[r2SCAN+SOC] RuCu3Zn4 (P4/mmm), neutral ruthenium-on-zinc antisite (Ru_Zn), periodic cell with 32 atoms: D(E) averaged from about 0.4 eV below to about 0.4 eV above EF = 0.395 states/eV per atom
[PBEsol] La2Y2Ge2O (I4/mmm) (remark: without LO-TO splitting): highest Γ-point phonon frequency = 446 cm⁻¹
[SevenNet-0 (machine-learned potential)] Mg3Ga (P-6m2), neutral hydrogen interstitial (H_i), 48-atom supercell, Mg-rich conditions: formation energy E_f = -0.2 eV
[SevenNet-0 (machine-learned potential)] GeSi5 (010) surface (P21/m), slab thickness 3.9 Å, H-passivated: surface energy referenced to the bulk and molecular H2 = 0.001 J/m^2
[r2SCAN+SOC] Rh7Al (Fm-3m), palladium dopant on a rhodium site (Pd_Rh) (next to 2 Al and 10 Rh), sublattice concentration 1/28: D(E) averaged from about 0.4 eV below to about 0.4 eV above EF = 0.945 states/eV per atom
[PBEsol] CoPdNi2 (11-20) surface (P-6m2), film thickness 3.8 Å: nearest-neighbor distance averaged over all atoms = 2.342 Å, slab thickness between the outermost nuclei = 2.772 Å, minimum atomic pair distance r_min = 2.160 Å
[TASK] TiSn2TaS8, sheet: E_vac − EF = 5.7 eV
[r2SCAN] Be2Zn3SSe4 (I-4m2): ΔEf = -0.9 eV per atom
[r2SCAN] Nb6PtGe (Pm-3), neutral platinum monovacancy (V_Pt), periodic cell with 32 atoms: D(E) averaged from about 0.4 eV below to about 0.4 eV above EF = 1.104 states/eV per atom
[optPBE-vdW] HfZr2TiN4 (C2/m), neutral nitrogen monovacancy (V_N) (next to 1 Hf, 2 Ti and 3 Zr), periodic cell with 32 atoms: D(E) averaged from about 0.4 eV below to about 0.4 eV above EF = 0.391 states/eV per atom
[r2SCAN+D3(BJ)-ATM] ZrSHBr (R3m), sheet, 1 layer (remark: doubtful): electron affinity = 4.6 eV
[PBEsol] Ga2BAs3 (100) surface (I-4m2), film thickness 7.5 Å: surface formation energy = 0.7 J/m^2
[r2SCAN] MgAg5 (Amm2): V/N = 17 A^3/atom
[r2SCAN] Ga3Al3P5As (P2), neutral P vacancy (site 2 of 3), 24-atom cell: average outward relaxation of the first-neighbor shell around the defect = -0.151 Å, maximum host-atom displacement Δr_max = 0.270 Å
[vdW-DF2] ScVP2O8 (C2/m): maximum spin magnetic moment on a single atom = 1.807 μB
[TM] Zr2TiPdTe8 (Pm): D(E) averaged from about 0.4 eV below to about 0.4 eV above EF = 0.475 states/eV per atom